crystal	case	functional	remark	result
H-terminated Si(110) (one H per surface Si atom)	etch step (*Si)(*SiH)2SiH + MeOH(g) → (*Si)(*SiH)2Si(OCH3) + H2(g) (MeOH replacing H), 1.25 nm² cell	HSE06-D3(BJ)//r2SCAN+rVV10	its k-points omit Γ, so the gap may be too wide	E$_{LUMO}$ − E$_{vac}$ of the slab (after the step, any gaseous product desorbed) -2.78 eV
α-cristobalite SiO2(101) with 4.9 Si-CH3 per nm²	etch step (*O)3Si(CH3) + HCl(g) → (*O)3SiCl + CH4(g) (HCl replacing CH3), 1.63 nm² cell	HSE06-D3(BJ)//r2SCAN+rVV10	-	E$_{LUMO}$ − E$_{vac}$ of the slab (after the step, any gaseous product desorbed) -0.83 eV
β-Si$_{3}$N$_{4}$(0001) surface with 6.0 NH$_{2}$ groups and 6.0 NH groups per nm²	etch step (*N)2(*NH)SiH + HCl(g) → (*N)2(*NH)SiCl + H2(g) (HCl replacing H), 1.50 nm² cell	HSE06-D3(BJ)//r2SCAN+rVV10	-	E$_{LUMO}$ − E$_{vac}$ of the slab (after the step, any gaseous product desorbed) -0.77 eV
silicon (001)-2x1 passivated with chlorine except at the sites involved	reaction Br* + H* → HBr(g) (recombinative desorption) at the two atoms of one dimer (Ge-Br and Ge-H), 2.36 nm² cell	HSE06-D3(BJ)//r2SCAN+rVV10	its k-points omit Γ, so the gap may be too wide	vacuum-referenced LUMO level of the slab after the step and desorption of any gaseous product -4.83 eV
Cl-terminated Ge(111) (one Cl per surface Ge atom)	etch step (*Ge)3GeCl + H2O(g) → (*Ge)3Ge(OH) + HCl(g) (H2O replacing Cl), 1.25 nm² cell	HSE06-D3(BJ)//r2SCAN+rVV10	its k-points omit Γ, so the gap may be too wide	E$_{LUMO}$ − E$_{vac}$ of the slab (after the step, any gaseous product desorbed) -4.74 eV
H-covered 4H-SiC(0001)	reaction NH2(g) + H* → NH3(g) (abstraction by a radical) at a surface Si atom, 0.98 nm² cell	r2SCAN+rVV10	its k-points omit Γ, so the gap may be too wide	vacuum-referenced LUMO level of the slab after the step and desorption of any gaseous product -3.58 eV